{"formula": "Pd2PtSn", "sg": "F-43m", "xc": "DFT (r2SCAN)", "PDOS(E_F) of palladium 4d orbitals per eV per atom of Pd": 0.30, "PDOS(E_F) of platinum 5d orbitals per eV per atom of Pt": 0.34, "PDOS(E_F) of tin 5s orbitals per eV per atom of Sn": 0.063, "PDOS(E_F) of tin 5p orbitals per eV per atom of Sn": 0.38}
{"formula": "BaRuRhP2 (barium ruthenium rhodium phosphide)", "sg": "I-4m2, no. 119", "xc": "DFT (r2SCAN)", "PDOS(E_F) of barium 5d orbitals per eV per atom of Ba": 0.39, "PDOS(E_F) of ruthenium 4d orbitals per eV per atom of Ru": 0.35, "PDOS(E_F) of rhodium 4d orbitals per eV per atom of Rh": 0.22, "PDOS(E_F) of phosphorus 3p orbitals per eV per atom of P": 0.20}
{"formula": "intermetallic Ca4RhAu2", "sg": "R-3m, no. 166", "xc": "DFT (r2SCAN)", "PDOS(E_F) of calcium 3d orbitals per eV per atom of Ca": 0.28, "PDOS(E_F) of rhodium 4d orbitals per eV per atom of Rh": 0.19, "PDOS(E_F) of gold 5d orbitals per eV per atom of Au": 0.035}
{"formula": "Y5Ge3C", "sg": "P63/mcm, no. 193", "xc": "DFT (r2SCAN)", "PDOS(E_F) of yttrium 4d orbitals per eV per atom of Y": 0.66, "PDOS(E_F) of germanium 4s orbitals per eV per atom of Ge": 0.007, "PDOS(E_F) of germanium 4p orbitals per eV per atom of Ge": 0.66, "PDOS(E_F) of carbon 2p orbitals per eV per atom of C": 0.78}
{"formula": "intermetallic MnNi4Ir", "sg": "Cmmm, no. 65", "xc": "DFT (r2SCAN)", "PDOS(E_F) of manganese 3d orbitals per eV per atom of Mn": 0.34, "PDOS(E_F) of nickel 3d orbitals per eV per atom of Ni": 0.80, "PDOS(E_F) of iridium 5d orbitals per eV per atom of Ir": 0.74}
{"formula": "Ti5Pt3O (titanium platinum oxide)", "sg": "P63/mcm, no. 193", "xc": "DFT (r2SCAN)", "PDOS(E_F) of titanium 3d orbitals per eV per atom of Ti": 1.17, "PDOS(E_F) of platinum 5d orbitals per eV per atom of Pt": 0.28, "PDOS(E_F) of oxygen 2p orbitals per eV per atom of O": 0.057}
{"formula": "BaIn4Ga3", "sg": "P4/mmm", "xc": "DFT (r2SCAN)", "PDOS(E_F) of barium 5d orbitals per eV per atom of Ba": 0.21, "PDOS(E_F) of indium 5s orbitals per eV per atom of In": 0.075, "PDOS(E_F) of indium 5p orbitals per eV per atom of In": 0.18, "PDOS(E_F) of gallium 4s orbitals per eV per atom of Ga": 0.045, "PDOS(E_F) of gallium 4p orbitals per eV per atom of Ga": 0.20}
{"formula": "TiOs3Be8", "sg": "P3m1", "xc": "DFT (r2SCAN)", "PDOS(E_F) of titanium 3d orbitals per eV per atom of Ti": 0.54, "PDOS(E_F) of osmium 5d orbitals per eV per atom of Os": 0.89}
{"formula": "HfPS", "sg": "Immm, no. 71", "xc": "DFT (r2SCAN)", "PDOS(E_F) of hafnium 5d orbitals per eV per atom of Hf": 0.25, "PDOS(E_F) of phosphorus 3p orbitals per eV per atom of P": 0.12, "PDOS(E_F) of sulfur 3p orbitals per eV per atom of S": 0.045}
{"formula": "intermetallic ZnIn3", "sg": "R-3m, no. 166", "xc": "DFT (r2SCAN)", "PDOS(E_F) of zinc 3d orbitals per eV per atom of Zn": 0.008, "PDOS(E_F) of indium 5s orbitals per eV per atom of In": 0.10, "PDOS(E_F) of indium 5p orbitals per eV per atom of In": 0.33}
{"formula": "intermetallic Ti6ZnIn", "sg": "Pm-3, no. 200", "xc": "DFT (r2SCAN)", "PDOS(E_F) of titanium 3d orbitals per eV per atom of Ti": 0.62, "PDOS(E_F) of zinc 3d orbitals per eV per atom of Zn": 0.015, "PDOS(E_F) of indium 5s orbitals per eV per atom of In": 0.018, "PDOS(E_F) of indium 5p orbitals per eV per atom of In": 0.18}
{"formula": "Ca2HfPt7As3 (calcium hafnium platinum arsenide)", "sg": "I-4m2, no. 119", "xc": "DFT (r2SCAN)", "PDOS(E_F) of calcium 3d orbitals per eV per atom of Ca": 0.15, "PDOS(E_F) of hafnium 5d orbitals per eV per atom of Hf": 0.13, "PDOS(E_F) of platinum 5d orbitals per eV per atom of Pt": 0.27, "PDOS(E_F) of arsenic 4s orbitals per eV per atom of As": 0.027, "PDOS(E_F) of arsenic 4p orbitals per eV per atom of As": 0.30}
{"formula": "Hg5TeSe4", "sg": "P3m1, no. 156", "xc": "r2SCAN+rVV10", "PDOS(E_F) of mercury 5d orbitals per eV per atom of Hg": 0.005, "PDOS(E_F) of tellurium 5s orbitals per eV per atom of Te": 0.00, "PDOS(E_F) of tellurium 5p orbitals per eV per atom of Te": 0.16, "PDOS(E_F) of selenium 4p orbitals per eV per atom of Se": 0.016}
{"formula": "Ba2Al2Si3 (barium aluminum silicide)", "sg": "C2/m, no. 12", "xc": "DFT (r2SCAN)", "PDOS(E_F) of barium 5d orbitals per eV per atom of Ba": 0.26, "PDOS(E_F) of aluminum 3p orbitals per eV per atom of Al": 0.10, "PDOS(E_F) of silicon 3p orbitals per eV per atom of Si": 0.60}
{"formula": "Cu2MnSbO4", "sg": "P-3m1, no. 164", "xc": "r2SCAN+U", "PDOS(E_F) of copper 3d orbitals per eV per atom of Cu": 0.22, "PDOS(E_F) of manganese 3d orbitals per eV per atom of Mn": 0.34, "PDOS(E_F) of antimony 5s orbitals per eV per atom of Sb": 0.21, "PDOS(E_F) of antimony 5p orbitals per eV per atom of Sb": 0.008, "PDOS(E_F) of oxygen 2p orbitals per eV per atom of O": 0.26}
{"formula": "Mg2Pt3Si5 (magnesium platinum silicide)", "sg": "Cmc21, no. 36", "xc": "DFT (r2SCAN)", "PDOS(E_F) of platinum 5d orbitals per eV per atom of Pt": 0.13, "PDOS(E_F) of silicon 3p orbitals per eV per atom of Si": 0.24}
{"formula": "intermetallic TaIrAl2", "sg": "P4/mmm, no. 123", "xc": "DFT (r2SCAN)", "PDOS(E_F) of tantalum 5d orbitals per eV per atom of Ta": 0.50, "PDOS(E_F) of iridium 5d orbitals per eV per atom of Ir": 0.14, "PDOS(E_F) of aluminum 3p orbitals per eV per atom of Al": 0.084}
{"formula": "Hf4CO", "sg": "I41md, no. 109", "xc": "DFT (r2SCAN)", "PDOS(E_F) of hafnium 5d orbitals per eV per atom of Hf": 0.36, "PDOS(E_F) of carbon 2p orbitals per eV per atom of C": 0.099, "PDOS(E_F) of oxygen 2p orbitals per eV per atom of O": 0.042}
{"formula": "Sr2CaUAs4 (strontium calcium uranium arsenide)", "sg": "P2/m, no. 10", "xc": "r2SCAN+rVV10", "PDOS(E_F) of strontium 4d orbitals per eV per atom of Sr": 0.068, "PDOS(E_F) of calcium 3d orbitals per eV per atom of Ca": 0.047, "PDOS(E_F) of uranium 6d orbitals per eV per atom of U": 0.025, "PDOS(E_F) of uranium 5f orbitals per eV per atom of U": 0.96, "PDOS(E_F) of arsenic 4s orbitals per eV per atom of As": 0.001, "PDOS(E_F) of arsenic 4p orbitals per eV per atom of As": 0.19}
{"formula": "intermetallic Cs4Au7Sn2", "sg": "R-3m, no. 166", "xc": "DFT (r2SCAN)", "PDOS(E_F) of gold 5d orbitals per eV per atom of Au": 0.040, "PDOS(E_F) of tin 5s orbitals per eV per atom of Sn": 0.13, "PDOS(E_F) of tin 5p orbitals per eV per atom of Sn": 0.35}
{"formula": "MgRhGa", "sg": "P-62m", "xc": "DFT (r2SCAN)", "PDOS(E_F) of rhodium 4d orbitals per eV per atom of Rh": 0.41, "PDOS(E_F) of gallium 4s orbitals per eV per atom of Ga": 0.072, "PDOS(E_F) of gallium 4p orbitals per eV per atom of Ga": 0.38}
{"formula": "BaPtGe2Si", "sg": "I4mm, no. 107", "xc": "DFT (r2SCAN)", "PDOS(E_F) of barium 5d orbitals per eV per atom of Ba": 0.20, "PDOS(E_F) of platinum 5d orbitals per eV per atom of Pt": 0.23, "PDOS(E_F) of germanium 4s orbitals per eV per atom of Ge": 0.048, "PDOS(E_F) of germanium 4p orbitals per eV per atom of Ge": 0.33, "PDOS(E_F) of silicon 3p orbitals per eV per atom of Si": 0.29}
{"formula": "In5Te", "sg": "Cmmm", "xc": "DFT (r2SCAN)", "PDOS(E_F) of indium 5s orbitals per eV per atom of In": 0.085, "PDOS(E_F) of indium 5p orbitals per eV per atom of In": 0.28, "PDOS(E_F) of tellurium 5s orbitals per eV per atom of Te": 0.050, "PDOS(E_F) of tellurium 5p orbitals per eV per atom of Te": 0.24}
{"formula": "CrZr3Se8 (chromium zirconium selenide)", "sg": "R-3m, no. 166", "xc": "r2SCAN+rVV10", "PDOS(E_F) of chromium 3d orbitals per eV per atom of Cr": 0.43, "PDOS(E_F) of zirconium 4d orbitals per eV per atom of Zr": 0.092, "PDOS(E_F) of selenium 4p orbitals per eV per atom of Se": 0.46}
{"formula": "Rb3Pu3SnTe8 (rubidium plutonium tin telluride)", "sg": "R-3m, no. 166", "xc": "r2SCAN+rVV10", "PDOS(E_F) of plutonium 6d orbitals per eV per atom of Pu": 0.10, "PDOS(E_F) of plutonium 5f orbitals per eV per atom of Pu": 2.59, "PDOS(E_F) of tin 5s orbitals per eV per atom of Sn": 0.27, "PDOS(E_F) of tin 5p orbitals per eV per atom of Sn": 0.031, "PDOS(E_F) of tellurium 5s orbitals per eV per atom of Te": 0.002, "PDOS(E_F) of tellurium 5p orbitals per eV per atom of Te": 0.11}
{"formula": "Ba2Au4GaSi3", "sg": "P-4m2", "xc": "DFT (r2SCAN)", "PDOS(E_F) of barium 5d orbitals per eV per atom of Ba": 0.49, "PDOS(E_F) of gold 5d orbitals per eV per atom of Au": 0.13, "PDOS(E_F) of gallium 4s orbitals per eV per atom of Ga": 0.11, "PDOS(E_F) of gallium 4p orbitals per eV per atom of Ga": 0.49, "PDOS(E_F) of silicon 3p orbitals per eV per atom of Si": 0.53}
{"formula": "intermetallic FePd8Ga2", "sg": "C2/m, no. 12", "xc": "DFT (r2SCAN)", "PDOS(E_F) of iron 3d orbitals per eV per atom of Fe": 0.99, "PDOS(E_F) of palladium 4d orbitals per eV per atom of Pd": 0.30, "PDOS(E_F) of gallium 4s orbitals per eV per atom of Ga": 0.086, "PDOS(E_F) of gallium 4p orbitals per eV per atom of Ga": 0.32}
{"formula": "Ag2CuSbSe4", "sg": "I-42m, no. 121", "xc": "r2SCAN+rVV10", "PDOS(E_F) of silver 4d orbitals per eV per atom of Ag": 0.055, "PDOS(E_F) of copper 3d orbitals per eV per atom of Cu": 0.13, "PDOS(E_F) of antimony 5s orbitals per eV per atom of Sb": 0.065, "PDOS(E_F) of antimony 5p orbitals per eV per atom of Sb": 0.013, "PDOS(E_F) of selenium 4p orbitals per eV per atom of Se": 0.16}
{"formula": "Sc2Ni6C (scandium nickel carbide)", "sg": "Fm-3m, no. 225", "xc": "DFT (r2SCAN)", "PDOS(E_F) of scandium 3d orbitals per eV per atom of Sc": 0.17, "PDOS(E_F) of nickel 3d orbitals per eV per atom of Ni": 0.77, "PDOS(E_F) of carbon 2p orbitals per eV per atom of C": 0.62}
{"formula": "Mn4CoNi3Ge4 (manganese cobalt nickel germanide)", "sg": "Pm, no. 6", "xc": "DFT (r2SCAN)", "PDOS(E_F) of manganese 3d orbitals per eV per atom of Mn": 0.39, "PDOS(E_F) of cobalt 3d orbitals per eV per atom of Co": 0.58, "PDOS(E_F) of nickel 3d orbitals per eV per atom of Ni": 0.37, "PDOS(E_F) of germanium 4s orbitals per eV per atom of Ge": 0.027, "PDOS(E_F) of germanium 4p orbitals per eV per atom of Ge": 0.24}
{"formula": "intermetallic PdInBi3", "sg": "C2/m, no. 12", "xc": "r2SCAN+rVV10", "PDOS(E_F) of palladium 4d orbitals per eV per atom of Pd": 0.16, "PDOS(E_F) of indium 5s orbitals per eV per atom of In": 0.13, "PDOS(E_F) of indium 5p orbitals per eV per atom of In": 0.21, "PDOS(E_F) of bismuth 6s orbitals per eV per atom of Bi": 0.035, "PDOS(E_F) of bismuth 6p orbitals per eV per atom of Bi": 0.38}
{"formula": "intermetallic Mg3AgGa", "sg": "C2/m, no. 12", "xc": "DFT (r2SCAN)", "PDOS(E_F) of silver 4d orbitals per eV per atom of Ag": 0.033, "PDOS(E_F) of gallium 4s orbitals per eV per atom of Ga": 0.11, "PDOS(E_F) of gallium 4p orbitals per eV per atom of Ga": 0.46}